DFT results

formula, space group, system, functional, calculated widest gap near the Fermi level [eV], calculated gap between filled and empty levels [eV]
GaAl4P2As3, "R3m, No. 160", "neutral As antisite on the Ga site, 70-atom supercell", HSE06 hybrid DFT, 1.003, 0.802
Zn3Se2Te, "P3m1, No. 156", -, r2SCAN meta-GGA, 0.965, 0.965